Task: estimate the r2SCAN meta-GGA result for tetragonal TiNi6Ge (#123).
Answer: shear modulus 100 GPa, Young's modulus 260 GPa, Poisson ratio 0.30, density 8.76 g/cm³, hydrostatic bulk modulus 214 GPa and universal anisotropy index 0.58